[r²SCAN] Zr₃C₂Cl₂ (space group P6₃/mmc): transmittance of daylight through a film 200 nm thick = 0.00 %, plasmonic quality −ε1/ε2 at 555 nm = 0.00, reflectance at 555 nm = 31 %, contrast of the reflectance between polarisations at 555 nm = 1 points
[r²SCAN] fluorite-type purple plague: transmittance of daylight through a film 200 nm thick = 1 %, plasmonic quality −ε1/ε2 at 555 nm = 0.00, reflectance at 555 nm = 22 %, contrast of the reflectance between polarisations at 555 nm = 0 points
[r2SCAN+rVV10] In₃SeS₃ (space group R3̄m): transmittance of daylight through a film 200 nm thick = 2 %, plasmonic quality −ε1/ε2 at 555 nm = 0.00, reflectance at 555 nm = 29 %, contrast of the reflectance between polarisations at 555 nm = 2 points
[r²SCAN] CoTi₃I₂ (space group P6₃mc): transmittance of daylight through a film 200 nm thick = 0.00 %, plasmonic quality −ε1/ε2 at 555 nm = 0.00, reflectance at 555 nm = 41 %, contrast of the reflectance between polarisations at 555 nm = 1 points